First-principles data

Within DFT-r2SCAN, the (1 0 0) Rh2 Sn1 surface (Pnma, orthorhombic) (Rh termination above Rh) is found to have a WF of 4.40 eV.
the (1 0 0) tetragonal Fe2B surface (I4/mcm, tetragonal) (B termination above Fe) was studied in DFT-r2SCAN, where its WF equals 5.12 eV. Experimentally, Fe2B (I4/mcm) has a work function of 3.3 eV.
The (10-10) surface of TaGe2 (P6222) (ending in 2 Ge over Ge) was studied in DFT-r2SCAN, where its WF equals 4.69 eV.
the (10-11) Ag2 Ba1 surface (P6/mmm, hexagonal) (Ag termination above Ba) was studied in DFT-r2SCAN, where its WF equals 2.76 eV.
the (1 0 0) Gd3 I3 Mn1 surface (P21/m, monoclinic) (I termination above I and Gd) was studied in r2SCAN+rVV10, where its WF equals 3.61 eV.
the (0 0 1) O6 Rh3 Y1 surface (Cmmm, orthorhombic) (YRhO4 termination above Rh2O2) was studied in DFT-r2SCAN, where its WF equals 3.75 eV.
Within DFT-r2SCAN, the (010) surface of NiGe (C2/m) (ending in NiGe over NiGe) is found to have a WF of 4.81 eV.
the (0 0 1) Ag1 La2 Si2 surface (C2/m, monoclinic) (Ag termination above La) was studied in DFT-r2SCAN, where its WF equals 3.25 eV.